First-principles data

compound & space group & system & theory & remark & result \\
\hline
B15PN16 & R3m, #160 & - & HSE06+D3 & - & crystal density 2.27 g/cm^3; energy relative to competing phases 73 meV atom⁻¹ \\
MgNi8Pt19Ag8 & P-3m1 & - & r2SCAN meta-GGA & - & modulus of rigidity (G) 67 GPa; Young modulus 181 GPa \\
rhombohedral tungsten disulfide & - & - & r2SCAN+D4 & - & total magnetic moment per atom 0.0 μB/atom \\
Ag14Co16Mn4TeO42 & P3, #143 & - & r2SCAN+U+rVV10 & the magnetic order is undecided & highest magnetic moment on any atom 2.66 μ_B; volume magnetization μ0M 0.17 T; energy gain of the FM state over the most stable alternative spin configuration 0.0 meV per magnetic atom \\
Sr11O10S & R-3m & - & r2SCAN meta-GGA & - & modulus of rigidity (G) 56 GPa; Young modulus 139 GPa \\
PtMo2N3 & P-6m2 & (11-20) surface & r2SCAN meta-GGA & - & E_surf 2.5 J m-2 \\
BeHf4Zr2Cl12 & P-1, #2 & - & r2SCANh & - & computed electronic band gap 1.7 eV \\
SbTe5 & P2/m, #10 & - & r2SCAN+rVV10 & - & bulk modulus B0 44 GPa \\
PdAl2Se3 & Cc, #9 & - & r2SCAN meta-GGA & - & formation energy -0.7 eV per atom \\
Y7CmB16 & P6/mmm, #191 & - & r2SCAN meta-GGA & - & bulk modulus B0 165 GPa \\
cubic BaFeO3 & Pm-3m, #221 & - & r2SCAN meta-GGA & - & Wulff-shape surface energy Σγ_hkl A_hkl/ΣA_hkl 0.66 J m-2; surface area fraction of the dominant form on the equilibrium crystal shape 99 %; Wulff shape flatness 1; elongation of the equilibrium crystal habit 1; sphericity of the Wulff shape 0.95; 5 nm particle formation energy -2.132 eV per atom \\
Li3SiTe3 & P-3, #147 & - & r2SCAN+rVV10 & - & crystal density 3.82 g/cm^3; cohesive energy (E_coh) 3.15 eV per atom \\
Cr4AlB4 & Immm, #71 & - & r2SCAN meta-GGA & - & volume 9 Å³/atom \\
TlY2BiO7 & P-1, #2 & - & HSE06 hybrid DFT & - & computed electronic band gap 2.6 eV \\
CsY3Al4Te2 & P-6m2, #187 & - & r2SCAN meta-GGA & - & formation energy -0.9 eV per atom \\
ZnTiO3 & Imma & - & r2SCAN meta-GGA & - & bulk modulus B0 161 GPa \\